First-principles data

At the r2SCAN level, intermetallic Hf3Nb2Ga3 [P63/mcm] (r2SCAN structure) shows a vF (Fermi-surface average) of 4.06 ×10⁵ m/s.